* intermetallic Sc₅Rh₄In (No. 123): r2SCAN ε_2 at 3 eV excluding the intraband (Drude) term 8.7, ε_2 at 5 eV excluding the intraband (Drude) term 13
* rubidium lithium cadmium chloride RbLiCdCl₄ (No. 11): r²SCAN+rVV10 DOS effective mass m_d* of the conduction band 0.52 m_e, conduction-band effective DOS at room temperature 9.4e+18 cm⁻³, energy separation to the next conduction band 0.68 eV, effective hole mass 1.9 m_e, m_dh* 3.1 m_e, valence-band effective DOS at room temperature 1.4e+20 cm⁻³
* hcp elemental lithium: r2SCAN optical dielectric constant (real part, 633 nm) -12, imaginary part of the relative permittivity at 633 nm 1.8
* strontium copper phosphide SrCuP₂ (No. 63): r2SCAN orbital-resolved DOS at E_F for Sr 4d (eV⁻¹ per Sr atom) 0.11, orbital-resolved DOS at E_F for Cu 3d (eV⁻¹ per Cu atom) 0.13, orbital-resolved DOS at E_F for P 3p (eV⁻¹ per P atom) 0.33